DFT results

intermetallic Ti<sub>5</sub>Cu (#123); LDA; theoretical E<sub>g</sub>: 0.0 eV
CdPSb (#24), lattice parameters set to CdAsP values; HSE06; theoretical E<sub>g</sub>: 0.7 eV